DFT results

| Compound | Symmetry | Case | Method | Remark | Result |
|---|---|---|---|---|---|
| bare Al(111) surface | - | F atom (in C4F4; bonded to C; one of 4 alike) of reacted hexafluorobutadiene (split into 2 × F (on Al) and C4F4 (on Al)), θ = 0.91 nm⁻² | RPBE ΔSCF on r²SCAN+rVV10 geometries | not checked against measurements; other products may be lower | core-level F 1s binding-energy shift (relative to F bonded to C in gaseous C4F6, a weighted mean over 6 such atoms, after adding the adsorbate-free surface's work function) -4.70 eV |
| Pd2Si | P-62m | free-standing 0.55 nm thick (0001) film, [1-100] transport at 300 K, slab of 3 atomic layers, each face cut at a mixed Pd–Si layer 1.75 Å above the next such layer | RPBE on rescaled r²SCAN geometries | not checked against measurements | width-normalised Sharvin conductance GSh/W 5.50 G₀/nm; ballistic conductance per unit area 0.771 ×10¹⁵ S/m²; specific ballistic conductance (G/A) divided by its bulk value 2.18; conductivity relative to bulk at the same constant relaxation time 1.47 |
| TiC | Fm-3m | Cd diffusing by the vacancy mechanism, C sublattice, paired with V_C, rich limits at the elemental references or the onset of spontaneous vacancy formation, other compounds not considered | optB86b-vdW on r²SCAN geometries | the same calculation in r2SCAN missed its lab check; diffusion in real samples may be far faster | diffusion activation energy at the equilibrium vacancy concentration under Ti-rich conditions 3.02 eV; diffusion activation energy at the equilibrium vacancy concentration under C-rich conditions 3.89 eV |
| product complex (PC) for HfF3I + HI → HfF2I2 + HF (protolysis, gas phase) | - | singlet state | ωB97X-D3(BJ) | - | d(Hf–F) for the bond broken by the reaction 2.43 angstrom; Mayer bond order (MBO) of the Hf–F bond cleaved during the reaction 0.22; d(H–I) for the bond broken by the reaction 2.55 angstrom; Mayer bond order (MBO) of the H–I bond cleaved during the reaction 0.09; r_Hf–I (bond formed during the reaction) 2.73 angstrom; Hf-I MBO (bond formed on reaction) 0.94 |
| solid Dy(hfac)3(C4H6N2)2 (C4H6N2 has SMILES Cn1ccnc1) | - | molecular crystal, C2/c, Z = 2 (primitive cell), ordered model of the disordered structure | rev-vdW-DF2 | this method missed its lab check on differences between like compounds; the volume may be wrong, to judge by measurements; this functional's sublimation energies depend on the pseudopotentials | static energy of sublimation ΔE_sub, phonons and molecular vibrations excluded 165.8 kJ mol⁻¹; molar enthalpy of sublimation at T = 298 K 158.9 kJ mol⁻¹; static sublimation energy without molecular relaxation 181.2 kJ mol⁻¹; monomer relaxation energy E(optimized) − E(crystal geometry) -15.4 kJ mol⁻¹ |
| HfZrO4 | Pc | Ta on Hf's site next to interstitial H, polar orthorhombic phase, Hf and Zr in alternate (001) planes, charge -1, C1 symmetry, local vibrational mode: the 2nd highest of 3 | HSE06 at r²SCAN's lattice | - | ω_harm 1458 1/cm |
| polar orthorhombic HfO2 (Pca2₁) with N on 3.12% of anion sites, charge-compensated by vacancies on 1.56% of O sites | - | (111) film, -2% biaxial strain, Hf32O61N2 supercell, uniform polarization reversal via the tetragonal phase | LDA | not checked against measurements; the tetragonal structure is distorted | polarization switching barrier 59.1 meV per formula unit; end-point energy difference of the switching path (final minus initial) at fixed dopant arrangement 29.2 meV per formula unit; Ps along c (ΔP/2) 55.2 μC cm⁻² |
| amorphous Ga-Zn oxide (Ga:Zn = 5:1) | - | O atom (bonded to 3 Ga; 2.85 Å from the defect) at an O vacancy (charge 0; the missing O was bonded to 3 Ga; nearest metals Ga at 1.5 Å, Ga at 1.5 Å, Ga at 2.0 Å, Ga at 3.2 Å and Zn at 3.3 Å) | r2SCAN | not checked against measurements; a learned potential made the glass; with the core hole its sign may differ | initial-state oxygen 1s core-electron binding energy minus its mean value in the film without defects -0.15 eV; O 1s binding energy shift in the initial-state approximation, relative to the same atom without the defect -0.49 eV |
| the transition state of the gas-phase ligand exchange Ni(CH2CHCH2)Cp + SiCl(CH3)3 → NiCpCl + Si(CH2CHCH2)(CH3)3 | - | triplet path | ωB97X-D3(BJ) | - | magnitude of the imaginary wavenumber 148 1/cm; nickel–silicon interatomic distance for the additional bond joining the reactants 2.71 angstrom; MBO of the extra Ni–Si bond between the two reactants 0.22; overall charge on the first reactant's atoms by Hirshfeld (stockholder) partitioning 0.07 e; summed atomic spin populations Σρ_spin of the reactant 1 fragment 1.94 |
| bare Ir(111) surface | - | Br atom (bonded to Ti, and to Ir of the surface; one of 3 alike) of intact adsorbed TiBr4, θ = 0.98 nm⁻² | r²SCAN on r²SCAN+rVV10 geometries | - | Br Bader charge (ground state) -0.39 e; net Bader charge of the core-ionized bromine atom, core-hole charge included 0.05 e; increase in the adsorbate's Bader electron population with the core hole (an overestimate of the charge transfer) 0.68; spread of the Br 3d5/2 initial-state shifts across like atoms (highest minus lowest) 0.10 eV |
| cleavage of the Si–Br bond in the Si(SiH3)3–Br cluster model of halogen-etched silicon by HF2⁻ in aqueous solution | - | 6 additional explicit water molecules, 1 M etchant, associative mechanism | ωB97M-V/SMD//B3LYP-D4 | this method missed its lab check; the change with temperature is unreliable | Gibbs free energy of activation ΔG‡ at 80 °C for the greatest climb from the reactants or any previously reached minimum 30.6 kJ mol⁻¹; log10 of the Eyring rate constant per bond (s⁻¹) at 80 °C and 1 M etchant 8.3 |
| GaAlAs2 (P-4m2) with a substitutional Mg concentration of 6.8×10²⁰/cm³ (6.25% of Al lattice sites) | - | ordered alloy, neutral dopants in a periodic supercell, undoped r2SCAN lattice parameters, without SOC | r2SCAN | not checked against measurements | height of the zone-center valley above the bottom of the conduction band in the pure host 0.074 eV; doping-induced change in the conduction valley offset EΓ − Ec -0.004 eV; energy of the conduction-band valley on the Γ→M line at 0.94 of its length relative to the CB minimum, undoped host 0.304 eV; change on doping in the energy of the conduction valley at 0.94 of the way from Γ to M relative to the band edge 0.016 eV |
| reaction TiCpCl3* → TiCl3* + (Cp)* on Al-terminated Al3Ti(110) precovered with 2.9 CH3CH(CH2)CH3 per nm² | - | slab cell with a surface area of 1.4 nm² | r²SCAN+rVV10//rev-vdW-DF2 | the same calculation in rev-vdW-DF2 missed its lab check on clean surfaces' barriers; the barrier may be too high, as the path starts above the reactants' lowest state; the layer rearranges into a higher form than its reference, and a lower one may exist; the search may have missed a lower arrangement of the layer; the clean surface's value is doubtful | ETS(covered) − ETS(clean), both relative to the gas phase 1.15 eV |
| reaction Al(C2H5)2(acac)* → Al(C2H5)(acac)* + C2H5* on Al-terminated Ni2Al3(10-11) | - | acac: acetylacetonate | harmonic transition-state theory on optB88-vdW//rev-vdW-DF2 | the same calculation in rev-vdW-DF2 missed its lab check on barriers | log10 of the forward rate coefficient in s⁻¹ at 200 °C 8.1; log10 of the forward rate coefficient in s⁻¹ at 300 °C 8.7; log10 of the forward rate coefficient in s⁻¹ at 400 °C 9.1; log10 kb (s⁻¹ per site, unit coverages) at 300 °C 4.5; common logarithm of the reaction probability per molecule striking the surface from the gas at 300 °C 0.0 |
| Mg_Co at the Si-terminated CoSi2(111)/Ru(0001) coincidence interface | - | Γ = 1/0.86 atoms/nm², 7:13 interface supercell, twisted by 5.2°, Ru lattice strained 2% and 2% | RPBE | the same calculation in r2SCAN missed its lab check; an idealized interface, with no sites tried inside the Ru; the conductor would break within itself first | effect of solute on work of separation, per solute atom, Rice-Wang (positive = cohesion-enhancing, negative = embrittling), Ru-side fracture surface carrying the solute -0.01 eV |
| IrO2 | P42/mnm | substitutional Sc on the Ir site, chemical potentials bounded by the elemental phases or spontaneous vacancy formation, competing compounds not considered | optB86b-vdW on r²SCAN geometries | not checked against measurements | heat of solution of bulk scandium at the Ir-rich limit -6.67 eV; heat of solution of bulk scandium at the O-rich limit -9.51 eV |